Relaxed structures from a DFT study of W on Si's site at the Lomer edge dislocation in Si (Fd-3m)

They can include metastable forms and reference structures, such as a clean host or a free molecule. Learned potentials proposed many of the starting structures, and made any amorphous part.

The defect in the dipole's cell (Si559W, net moment 2 μB), relaxed in r2SCAN:
560
Lattice="19.118 -19.3038 -1.9265 19.1181 19.3038 1.9234 0 0 15.3992" pbc="T T T"
Si 19.201 -17.247 -0.001
Si 21.217 -15.866 -0.002
Si 17.396 -15.836 0.001
Si 15.893 -11.68 -0.001
Si 19.628 -11.738 -0.002
Si 23.467 -11.735 -0.002
Si 12.126 -11.556 -0.001
Si 25.446 -10.373 -0.001
Si 10.194 -10.292 -0.001
Si 14.049 -10.293 -0.001
Si 17.782 -10.319 -0.001
Si 21.551 -10.345 -0.002
Si 8.273 -6.473 -0.001
Si 12.114 -6.472 -0.001
Si 15.824 -6.31 -0.001
Si 19.526 -6.195 -0.002
Si 23.391 -6.166 -0.002
Si 27.328 -6.056 0
Si 31.297 -6.057 0.001
Si 10.193 -5.238 -0.001
Si 6.491 -5.023 -0.001
Si 13.896 -5.023 -0.001
Si 17.574 -4.815 -0.002
Si 21.389 -4.806 -0.002
Si 25.28 -4.736 -0.004
Si 33.344 -4.736 -0.005
Si 29.312 -4.624 0.003
Si 9.003 -1.245 -0.001
Si 11.384 -1.245 -0.001
Si 5.413 -0.765 0
Si 14.973 -0.765 -0.001
Si 1.545 -0.708 0
Si 18.843 -0.708 -0.001
Si 22.712 -0.663 -0.001
Si 35.913 -0.663 -0.002
Si 26.626 -0.524 0
Si 32 -0.524 -0.001
Si 18.85 -18.592 1.923
Si 17.582 -14.482 1.925
Si 21.395 -14.496 1.924
Si 19.533 -13.104 1.924
Si 23.395 -13.136 1.924
Si 15.825 -12.993 1.924
Si 10.194 -9.012 1.924
Si 14.049 -9.009 1.924
Si 17.781 -8.984 1.924
Si 21.549 -8.955 1.923
Si 25.442 -8.94 1.925
Si 29.312 -8.928 1.922
Si 8.262 -7.747 1.924
Si 12.125 -7.747 1.924
Si 15.892 -7.622 1.924
Si 19.625 -7.562 1.923
Si 23.467 -7.569 1.923
Si 27.367 -7.493 1.93
Si 10.193 -3.993 1.924
Si 6.583 -3.722 1.924
Si 13.804 -3.722 1.924
Si 17.386 -3.459 1.923
Si 21.212 -3.435 1.923
Si 25.16 -3.339 1.922
Si 33.465 -3.34 1.922
Si 29.312 -3.086 1.904
Si 8.505 -2.478 1.924
Si 11.882 -2.478 1.924
Si 4.987 -2.098 1.925
Si 15.399 -2.098 1.923
Si 19.195 -2.052 1.924
Si 23.052 -2.018 1.922
Si 35.572 -2.018 1.921
Si 27.046 -1.882 1.916
Si 31.578 -1.883 1.915
Si 7.939 1.895 1.924
Si 12.447 1.895 1.924
Si 3.94 2.022 1.925
Si 16.448 2.022 1.924
Si 20.305 2.056 1.924
Si 24.094 2.109 1.929
Si 34.53 2.11 1.928
Si 27.624 2.478 1.919
Si 31 2.478 1.92
Si 10.193 3.11 1.924
Si 6.045 3.343 1.924
Si 14.342 3.342 1.925
Si 18.288 3.438 1.924
Si 22.11 3.467 1.926
Si 25.701 3.723 1.923
Si 32.923 3.723 1.922
Si 29.312 3.994 1.922
Si 8.257 7.482 1.925
Si 12.131 7.482 1.925
Si 16.039 7.568 1.925
Si 19.878 7.565 1.924
Si 23.613 7.623 1.923
Si 27.38 7.747 1.923
Si 10.194 8.924 1.925
Si 14.059 8.931 1.926
Si 17.955 8.958 1.924
Si 21.724 8.985 1.923
Si 25.456 9.01 1.923
Si 23.682 12.994 1.923
Si 16.115 13.137 1.925
Si 19.979 13.108 1.924
Si 18.117 14.498 1.924
Si 21.93 14.488 1.924
Si 19.199 -17.249 3.848
Si 21.216 -15.867 3.847
Si 17.391 -15.84 3.848
Si 15.892 -11.68 3.849
Si 19.628 -11.738 3.848
Si 23.467 -11.734 3.849
Si 12.125 -11.556 3.849
Si 10.194 -10.291 3.849
Si 14.049 -10.293 3.849
Si 17.782 -10.319 3.848
Si 21.551 -10.345 3.848
Si 8.273 -6.473 3.849
Si 12.114 -6.472 3.849
Si 15.825 -6.31 3.849
Si 19.529 -6.194 3.848
Si 23.395 -6.165 3.847
Si 27.349 -6.03 3.844
Si 31.275 -6.031 3.844
Si 10.193 -5.238 3.849
Si 6.49 -5.023 3.849
Si 13.897 -5.023 3.849
Si 17.576 -4.815 3.848
Si 21.392 -4.806 3.848
Si 25.286 -4.737 3.847
Si 33.338 -4.737 3.846
Si 29.312 -4.564 3.839
Si 9.003 -1.245 3.849
Si 11.384 -1.245 3.849
Si 5.411 -0.766 3.85
Si 14.975 -0.765 3.848
Si 1.541 -0.709 3.85
Si 18.847 -0.709 3.849
Si 22.72 -0.666 3.848
Si 35.905 -0.665 3.847
Si 26.66 -0.54 3.846
Si 31.964 -0.54 3.845
Si 7.546 0.545 3.849
Si 12.84 0.545 3.849
Si 3.605 0.668 3.85
Si 16.782 0.669 3.849
Si 20.655 0.712 3.848
Si 24.526 0.77 3.849
Si 34.099 0.771 3.847
Si 28.121 1.247 3.846
Si 30.503 1.246 3.846
Si 10.194 4.572 3.849
Si 6.17 4.741 3.849
Si 14.217 4.74 3.85
Si 18.111 4.808 3.849
Si 25.609 5.024 3.847
Si 33.015 5.024 3.847
Si 29.312 5.239 3.847
Si 8.232 6.035 3.85
Si 12.156 6.035 3.85
Si 19.973 6.199 3.85
Si 23.68 6.311 3.848
Si 27.392 6.473 3.848
Si 31.233 6.473 3.847
Si 17.956 10.348 3.849
Si 21.724 10.32 3.848
Si 25.457 10.294 3.848
Si 16.039 11.735 3.849
Si 19.88 11.741 3.849
Si 23.613 11.681 3.848
Si 22.119 15.844 3.849
Si 18.294 15.869 3.849
Si 20.311 17.252 3.848
Si 25.447 -10.371 3.851
Si 21.925 4.821 3.851
Si 16.11 6.167 3.85
Si 14.064 10.363 3.852
Si 12.139 11.81 3.856
Si 18.85 -18.592 5.773
Si 17.581 -14.482 5.771
Si 21.394 -14.497 5.772
Si 19.532 -13.105 5.772
Si 23.394 -13.138 5.772
Si 15.825 -12.993 5.773
Si 10.194 -9.012 5.774
Si 14.049 -9.009 5.773
Si 17.782 -8.983 5.773
Si 21.551 -8.954 5.772
Si 25.449 -8.931 5.772
Si 29.312 -8.924 5.772
Si 8.262 -7.747 5.774
Si 12.125 -7.747 5.774
Si 15.892 -7.622 5.773
Si 19.626 -7.561 5.773
Si 23.468 -7.567 5.772
Si 27.377 -7.478 5.772
Si 10.193 -3.993 5.774
Si 6.583 -3.722 5.774
Si 13.804 -3.722 5.774
Si 17.387 -3.459 5.773
Si 21.214 -3.435 5.773
Si 25.161 -3.339 5.772
Si 33.463 -3.34 5.772
Si 29.313 -3.102 5.772
Si 8.505 -2.478 5.774
Si 11.882 -2.478 5.774
Si 4.987 -2.099 5.774
Si 15.4 -2.098 5.773
Si 19.196 -2.053 5.773
Si 23.054 -2.019 5.773
Si 35.57 -2.019 5.772
Si 27.054 -1.889 5.773
Si 31.57 -1.889 5.772
Si 7.939 1.895 5.774
Si 12.448 1.895 5.774
Si 3.938 2.021 5.774
Si 16.449 2.022 5.774
Si 20.307 2.055 5.773
Si 24.102 2.102 5.773
Si 34.523 2.103 5.771
Si 27.624 2.479 5.772
Si 31.001 2.478 5.773
Si 10.193 3.11 5.774
Si 6.044 3.342 5.774
Si 14.342 3.342 5.774
Si 18.29 3.437 5.774
Si 22.115 3.463 5.773
Si 25.701 3.723 5.773
Si 32.923 3.723 5.772
Si 29.312 3.994 5.772
Si 8.257 7.484 5.774
Si 12.131 7.483 5.774
Si 16.039 7.568 5.776
Si 19.877 7.566 5.773
Si 23.613 7.623 5.773
Si 27.38 7.748 5.773
Si 10.194 8.927 5.775
Si 14.059 8.932 5.777
Si 17.954 8.958 5.774
Si 21.724 8.985 5.773
Si 25.457 9.01 5.773
Si 23.681 12.994 5.773
Si 16.111 13.138 5.774
Si 19.976 13.109 5.774
Si 18.113 14.498 5.773
Si 21.929 14.488 5.773
Si 19.201 -17.248 7.697
Si 21.217 -15.866 7.697
Si 17.396 -15.836 7.695
Si 15.892 -11.68 7.698
Si 19.628 -11.739 7.697
Si 23.467 -11.735 7.695
Si 12.126 -11.556 7.698
Si 25.446 -10.372 7.694
Si 10.194 -10.292 7.699
Si 14.049 -10.293 7.698
Si 17.782 -10.319 7.698
Si 21.55 -10.345 7.696
Si 8.273 -6.473 7.699
Si 12.114 -6.472 7.698
Si 15.825 -6.31 7.698
Si 19.529 -6.194 7.697
Si 23.395 -6.165 7.697
Si 27.349 -6.03 7.7
Si 31.275 -6.03 7.7
Si 10.193 -5.238 7.699
Si 6.49 -5.023 7.699
Si 13.897 -5.023 7.698
Si 17.576 -4.815 7.698
Si 21.392 -4.806 7.698
Si 25.286 -4.737 7.698
Si 33.338 -4.737 7.698
Si 29.312 -4.565 7.705
Si 9.003 -1.245 7.698
Si 11.384 -1.245 7.699
Si 5.411 -0.766 7.699
Si 14.975 -0.765 7.698
Si 1.541 -0.709 7.699
Si 18.847 -0.709 7.698
Si 22.72 -0.666 7.698
Si 35.904 -0.665 7.696
Si 26.661 -0.54 7.699
Si 31.965 -0.54 7.698
Si 7.546 0.544 7.699
Si 12.841 0.544 7.699
Si 3.605 0.668 7.699
Si 16.782 0.668 7.698
Si 20.655 0.712 7.698
Si 24.526 0.77 7.697
Si 34.099 0.771 7.696
Si 28.121 1.247 7.698
Si 30.503 1.246 7.699
Si 10.194 4.572 7.699
Si 6.17 4.74 7.698
Si 14.217 4.74 7.699
Si 18.112 4.807 7.698
Si 21.924 4.822 7.696
Si 25.609 5.024 7.698
Si 33.015 5.024 7.697
Si 29.312 5.239 7.697
Si 8.232 6.035 7.699
Si 12.155 6.035 7.699
Si 16.111 6.165 7.699
Si 19.973 6.199 7.697
Si 23.681 6.311 7.698
Si 27.391 6.473 7.697
Si 31.232 6.473 7.697
Si 17.955 10.349 7.699
Si 21.724 10.321 7.698
Si 25.456 10.294 7.698
Si 14.057 10.373 7.699
Si 16.038 11.736 7.699
Si 19.879 11.742 7.698
Si 23.613 11.681 7.698
Si 12.128 11.826 7.699
Si 22.118 15.844 7.698
Si 18.292 15.869 7.698
Si 20.309 17.251 7.698
Si 18.855 -18.59 9.622
Si 17.582 -14.482 9.622
Si 21.395 -14.496 9.622
Si 19.533 -13.105 9.622
Si 23.395 -13.136 9.621
Si 15.825 -12.993 9.623
Si 10.194 -9.012 9.624
Si 14.049 -9.01 9.623
Si 17.781 -8.984 9.623
Si 21.549 -8.955 9.622
Si 25.442 -8.94 9.619
Si 29.312 -8.928 9.622
Si 8.262 -7.747 9.624
Si 12.125 -7.747 9.623
Si 15.892 -7.623 9.623
Si 19.625 -7.562 9.622
Si 23.466 -7.569 9.621
Si 27.367 -7.494 9.615
Si 10.193 -3.993 9.624
Si 6.583 -3.722 9.624
Si 13.804 -3.722 9.623
Si 17.386 -3.459 9.622
Si 21.212 -3.435 9.622
Si 25.16 -3.339 9.623
Si 33.465 -3.34 9.623
Si 29.313 -3.086 9.64
Si 8.505 -2.478 9.623
Si 11.882 -2.478 9.624
Si 4.987 -2.098 9.624
Si 15.399 -2.098 9.623
Si 19.195 -2.052 9.623
Si 23.052 -2.018 9.623
Si 35.572 -2.018 9.622
Si 27.047 -1.883 9.63
Si 31.578 -1.883 9.629
Si 7.939 1.895 9.623
Si 12.447 1.895 9.623
Si 3.939 2.022 9.624
Si 16.448 2.022 9.623
Si 20.305 2.056 9.622
Si 24.094 2.109 9.617
Si 34.53 2.109 9.615
Si 27.624 2.478 9.625
Si 31 2.478 9.625
Si 10.193 3.11 9.623
Si 6.045 3.342 9.623
Si 14.342 3.342 9.623
Si 18.289 3.437 9.623
Si 22.11 3.467 9.62
Si 25.701 3.722 9.623
Si 32.923 3.723 9.622
Si 29.312 3.994 9.622
Si 8.257 7.483 9.623
Si 12.131 7.483 9.623
Si 16.038 7.569 9.622
Si 19.878 7.565 9.623
Si 23.613 7.623 9.622
Si 27.38 7.747 9.622
Si 10.194 8.927 9.623
Si 14.059 8.932 9.62
Si 17.955 8.957 9.623
Si 21.724 8.985 9.622
Si 25.456 9.01 9.622
Si 23.681 12.994 9.622
Si 16.111 13.138 9.624
Si 19.976 13.109 9.623
Si 18.113 14.498 9.623
Si 21.928 14.488 9.623
Si 19.202 -17.247 11.548
Si 21.218 -15.866 11.547
Si 17.396 -15.836 11.548
Si 15.893 -11.68 11.548
Si 19.628 -11.739 11.547
Si 23.467 -11.735 11.546
Si 12.126 -11.556 11.548
Si 25.446 -10.373 11.545
Si 10.194 -10.292 11.549
Si 14.049 -10.293 11.548
Si 17.782 -10.319 11.548
Si 21.551 -10.345 11.547
Si 8.273 -6.473 11.549
Si 12.114 -6.472 11.548
Si 15.824 -6.31 11.548
Si 19.526 -6.195 11.547
Si 23.391 -6.167 11.546
Si 27.328 -6.057 11.544
Si 31.297 -6.057 11.544
Si 10.193 -5.238 11.549
Si 6.491 -5.023 11.549
Si 13.896 -5.023 11.548
Si 17.575 -4.815 11.547
Si 21.389 -4.806 11.547
Si 25.28 -4.736 11.549
Si 33.344 -4.737 11.549
Si 29.312 -4.624 11.542
Si 9.003 -1.245 11.548
Si 11.384 -1.245 11.549
Si 5.413 -0.765 11.549
Si 14.973 -0.765 11.548
Si 1.545 -0.708 11.549
Si 18.843 -0.708 11.547
Si 22.712 -0.664 11.547
Si 35.912 -0.663 11.545
Si 26.625 -0.524 11.545
Si 31.999 -0.524 11.545
Si 7.547 0.545 11.549
Si 12.839 0.545 11.548
Si 3.607 0.669 11.549
Si 16.78 0.669 11.548
Si 20.651 0.713 11.548
Si 24.509 0.782 11.541
Si 34.116 0.783 11.54
Si 28.118 1.24 11.548
Si 30.506 1.24 11.549
Si 10.194 4.572 11.548
Si 6.17 4.741 11.548
Si 14.218 4.74 11.548
Si 18.111 4.808 11.548
Si 21.925 4.821 11.547
Si 25.608 5.024 11.548
Si 33.016 5.024 11.547
Si 29.312 5.24 11.547
Si 8.232 6.035 11.548
Si 12.155 6.035 11.548
Si 16.109 6.167 11.547
Si 19.973 6.198 11.548
Si 23.68 6.311 11.547
Si 27.391 6.473 11.547
Si 31.233 6.473 11.546
Si 17.957 10.348 11.548
Si 21.724 10.32 11.547
Si 25.457 10.294 11.547
Si 14.064 10.363 11.545
Si 16.039 11.734 11.548
Si 19.88 11.741 11.548
Si 23.613 11.681 11.547
Si 12.139 11.81 11.541
Si 22.119 15.844 11.548
Si 18.294 15.869 11.548
Si 20.311 17.252 11.548
Si 18.855 -18.591 13.473
Si 17.582 -14.482 13.473
Si 21.395 -14.496 13.472
Si 19.533 -13.105 13.473
Si 23.395 -13.136 13.472
Si 15.825 -12.993 13.473
Si 10.194 -9.012 13.473
Si 14.049 -9.009 13.473
Si 17.781 -8.984 13.473
Si 21.55 -8.954 13.472
Si 25.443 -8.94 13.472
Si 29.312 -8.932 13.472
Si 8.262 -7.747 13.474
Si 12.125 -7.747 13.473
Si 15.892 -7.622 13.473
Si 19.625 -7.562 13.472
Si 23.467 -7.568 13.472
Si 27.37 -7.495 13.472
Si 10.193 -3.993 13.473
Si 6.585 -3.722 13.474
Si 13.803 -3.722 13.473
Si 17.382 -3.46 13.472
Si 21.2 -3.438 13.472
Si 25.129 -3.337 13.472
Si 33.496 -3.337 13.472
W 29.313 -3.067 13.472
Si 8.505 -2.478 13.473
Si 11.882 -2.478 13.474
Si 4.99 -2.098 13.474
Si 15.397 -2.097 13.473
Si 19.188 -2.052 13.473
Si 23.033 -2.019 13.473
Si 35.592 -2.018 13.471
Si 27.008 -1.869 13.473
Si 31.618 -1.868 13.471
Si 7.94 1.895 13.473
Si 12.447 1.895 13.473
Si 3.94 2.022 13.474
Si 16.448 2.022 13.473
Si 20.305 2.056 13.473
Si 24.095 2.108 13.473
Si 34.53 2.109 13.471
Si 27.625 2.478 13.472
Si 30.999 2.478 13.472
Si 10.193 3.111 13.473
Si 6.045 3.343 13.473
Si 14.342 3.342 13.473
Si 18.288 3.438 13.473
Si 22.111 3.467 13.473
Si 25.701 3.721 13.472
Si 32.922 3.722 13.472
Si 29.312 3.994 13.472
Si 8.256 7.482 13.473
Si 12.131 7.482 13.473
Si 16.039 7.568 13.473
Si 19.878 7.565 13.473
Si 23.613 7.623 13.472
Si 27.38 7.747 13.472
Si 10.194 8.924 13.473
Si 14.059 8.931 13.472
Si 17.955 8.958 13.473
Si 21.724 8.985 13.473
Si 25.456 9.01 13.472
Si 23.682 12.993 13.472
Si 16.115 13.137 13.473
Si 19.979 13.108 13.473
Si 18.117 14.498 13.473
Si 21.93 14.488 13.473
Si 7.547 0.545 15.399
Si 12.839 0.545 15.398
Si 3.607 0.669 15.399
Si 16.78 0.669 15.398
Si 20.65 0.713 15.398
Si 24.509 0.782 15.404
Si 34.116 0.783 15.403
Si 28.118 1.24 15.395
Si 30.506 1.24 15.396
Si 10.194 4.572 15.398
Si 6.17 4.74 15.398
Si 14.218 4.74 15.399
Si 18.111 4.808 15.398
Si 21.925 4.821 15.399
Si 25.608 5.023 15.397
Si 33.016 5.023 15.396
Si 29.312 5.24 15.397
Si 8.231 6.035 15.398
Si 12.156 6.035 15.398
Si 16.11 6.167 15.399
Si 19.973 6.198 15.398
Si 23.68 6.311 15.397
Si 27.391 6.473 15.397
Si 31.233 6.473 15.397
Si 17.956 10.348 15.398
Si 21.724 10.32 15.398
Si 25.456 10.294 15.397
Si 14.063 10.363 15.399
Si 16.039 11.735 15.399
Si 19.88 11.742 15.398
Si 23.613 11.681 15.397
Si 12.136 11.808 15.398
Si 22.123 15.843 15.398
Si 18.306 15.866 15.398
Si 20.317 17.252 15.398
